ωB97M-V/C-PCM//B3LYP-D4 predicts that OH⁻-mediated Ga–P bond scission in the GaP model cluster Ga(OH)2(H2O)-PH2 in water (with 4 extra water molecules treated explicitly, 1 mol L⁻¹ etchant, via hydrolysis) (remark: this method missed its lab check; the vibrations don't confirm a saddle; includes the metal's uptake of water; the metal may hold too few waters) has a free energy of activation for step 1 (Ga-P bond rupture with Ga-O bond formation) relative to the separate reactants at 25 °C of 21.9 kJ/mol. LC-ωPBE-D3(BJ)/SMD//B3LYP-D4 gives the oxidation of the Ge–Te bond in the GeTe cluster model GeH2(OH)-TeGeH3 by Br2 in aqueous solution (3 extra explicit H2O, [etchant] = 1 M, multistep oxidation pathway) (remark: this method missed its lab check; in ωB97M-V/SMD it lies below a neighboring minimum, so is no barrier from that side) a ΔG of TS1 for Te-Br bond formation at 25 °C with respect to the separate reactants of 24.0 kJ/mol. ωB97M-V/SMD//B3LYP-D4 gives the aqueous SiH(SiH3)2–Cl + F⁻ reaction (Si–Cl scission, cluster model of Si after halogen etching) (explicit solvation by 3 further H2O, 1 mol dm⁻³ etchant, by an associative mechanism) (remark: this method missed its lab check; no saddle was found, so a constrained structure stands in for it; in ωB97M-V/SMD it lies below a neighboring minimum, so is no barrier from that side) a ΔG of TS1 for Si-F bond formation at 25 °C with respect to the separate reactants of 30.0 kJ/mol. DLPNO-CCSD(T)/CBS//B3LYP-D4 plus ωB97M-V/SMD solvation gives Si-H cleavage by HF(aq) in SiH3-H (explicit solvation by 3 further H2O, 1 mol dm⁻³ etchant, by an associative mechanism) (remark: this method missed its lab check; in ωB97M-V/SMD it lies below a neighboring minimum, so is no barrier from that side) a Gibbs free energy of the first transition state (Si-F bond formation and 2 H transfers) relative to the separated reactants at 25 °C of 96.4 kJ/mol and a Gibbs free energy of TS2 (Si–H bond cleavage with H transfer) relative to the separated reactants at 25 °C of 84.4 kJ/mol. r2SCAN-D4/SMD//B3LYP-D4 gives the oxidation of the Si–Si bond in the silicon cluster model Si(SiH3)F2-SiH3 by ClO⁻ in aqueous solution (3 extra explicit H2O, [etchant] = 1 M, multistep oxidation pathway) (remark: this method missed its lab check; no saddle was found, so a constrained structure stands in for it) a ΔG of TS1 for Si-O bond formation at 25 °C with respect to the separate reactants of 35.1 kJ/mol. ωB97M-V/C-PCM//B3LYP-D4 gives the aqueous-phase reaction of OH⁻ with SiH(SiH3)F-SiH3 (Si cluster model) that breaks the Si-Si bond (explicit solvation by 3 further H2O, 1 mol dm⁻³ etchant, by an associative mechanism) (remark: this method missed its lab check; in ωB97M-V/SMD it lies below a neighboring minimum, so is no barrier from that side) a Gibbs free energy of the first transition state (Si-O bond formation and 2 H transfers) relative to the separated reactants at 25 °C of 29.7 kJ/mol and a Gibbs free energy change at 25 °C from the isolated reactants to the third transition state (transfer of hydrogen) of -14.2 kJ/mol. LC-ωPBE-D3(BJ)/SMD//B3LYP-D4 gives the aqueous oxidation of the Si-Si bond of Si(AsH2)(SiH3)(OH)-SiH3 (a cluster model of silicon with arsenic) by H2O2 (3 extra explicit H2O, [etchant] = 1 M, multistep oxidation pathway) (remark: this method missed its lab check; in ωB97M-V/SMD it lies below a neighboring minimum, so is no barrier from that side) a ΔG at 25 °C from the separated reactants to the first transition state (Si–O bond formation with hydrogen transfer) of 71.2 kJ/mol. r2SCAN-D4/SMD//B3LYP-D4 gives the aqueous cleavage of the Si-C bond of Si(OH)F2-CH2SiH3 (a cluster model of SiC or SiCO) by water (3 further explicit waters, in pure water, associative path) (remark: this method missed its lab check; in ωB97M-V/SMD it lies below a neighboring minimum, so is no barrier from that side) a ΔG of TS1 for Si-O bond formation at 25 °C with respect to the separate reactants of 32.3 kJ/mol. ωB97M-V/SMD//B3LYP-D4 predicts that the aqueous-phase H2O2 oxidation of the Si-Si bond in a Si(GeH3)2(OH)-SiH3 cluster representing SiGe (3 extra explicit H2O, [etchant] = 1 M, multistep oxidation pathway) (remark: this method missed its lab check; in ωB97M-V/SMD it lies below a neighboring minimum, so is no barrier from that side) has a ΔG at 25 °C from the separated reactants to the first transition state (Si–O bond formation with hydrogen transfer) of 73.2 kJ/mol. r2SCAN-D4/SMD//B3LYP-D4 predicts that the oxidation of the Si–Si bond in the silicon cluster model SiH2(OH)–SiH(SiH3)2 by aqueous peracetic acid (3 extra explicit H2O, [etchant] = 1 M, multistep oxidation pathway) (remark: this method missed its lab check; in ωB97M-V/SMD it lies below a neighboring minimum, so is no barrier from that side) has a ΔG at 25 °C from the separated reactants to the first transition state (Si–O bond formation with hydrogen transfer) of 57.0 kJ/mol and a relative free energy of the second transition structure (H transfer) at 25 °C, with the sum of the isolated reactants set to zero of 56.1 kJ/mol. ωB97M-V/SMD//B3LYP-D4 gives Si-C bond breaking by HF2⁻ in the water-solvated SiF3-CH3 cluster model of a low-permittivity organosilicate (explicit solvation by 6 further H2O, 1 mol dm⁻³ etchant, by an associative mechanism) (remark: this method missed its lab check; no saddle was found, so a constrained structure stands in for it) a ΔG at 25 °C from the separated reactants to the first transition state (Si–F bond formation with hydrogen transfer) of 46.9 kJ/mol. PBE0-D3(BJ)/SMD//B3LYP-D4 gives the neutral aqueous hydrolysis of Si(SiH3)2F-H (a molecular model of silicon) at the Si–H bond (neat H₂O, associative path, 3 added explicit H₂O) (remark: this method missed its lab check; in ωB97M-V/SMD it lies below a neighboring minimum, so is no barrier from that side) a Gibbs free energy of the first transition state (Si-O bond formation and 2 H transfers) relative to the separated reactants at 25 °C of 60.6 kJ/mol. DLPNO-CCSD(T)/CBS//B3LYP-D4 plus ωB97M-V/SMD solvation gives the hydrolysis of the Si–F bond in SiH2(SiH3)–F (a cluster model of halogen-etched silicon) in aqueous solution (neat H₂O, associative path, 3 added explicit H₂O) (remark: this method missed its lab check; no saddle was found, so a constrained structure stands in for it) a ΔG of TS1 for Si-O bond formation at 25 °C with respect to the separate reactants of 24.6 kJ/mol. ωB97M-V/SMD//B3LYP-D4 gives the aqueous cleavage of the Si-Si bond of Si(SiH3)F2-SiH3 (a cluster model of silicon) by F⁻ with NH4⁺ (3 further explicit waters, etchant at 1 mol/L, its parts already together, associative path) (remark: this method missed its lab check; no saddle was found, so a constrained structure stands in for it) a ΔG of TS1 for Si-F bond formation at 25 °C with respect to the separate reactants of 24.8 kJ/mol. ωB97M-V/C-PCM//B3LYP-D4 predicts that the aluminum silicate model compound Si(OH)3-OAl(OH)2(H2O) undergoing Si–O rupture through acidic hydrolysis with H3O⁺ in aqueous medium (explicit solvation by 3 further H2O, 1 mol dm⁻³ etchant, by an associative mechanism) (remark: this method missed its lab check; in ωB97M-V/SMD it lies below a neighboring minimum, so is no barrier from that side; includes the metal's uptake of water; the metal may hold too few waters; forms with a further bridge, which can be much lower, were left out) has a Gibbs free energy of the first transition state (Si-O bond formation and 2 H transfers) relative to the separated reactants at 25 °C of 39.3 kJ/mol. LC-ωPBE-D3(BJ)/SMD//B3LYP-D4 gives HF2⁻ attack on SiH(GeH3)F–H (molecular model of SiGe) in water with rupture of the Si–H bond (explicit solvation by 3 further H2O, 1 mol dm⁻³ etchant, by an associative mechanism) (remark: this method missed its lab check; in ωB97M-V/SMD it lies below a neighboring minimum, so is no barrier from that side) a ΔG at 25 °C from the separated reactants to the first transition state (Si–F bond formation with hydrogen transfer) of 25.9 kJ/mol.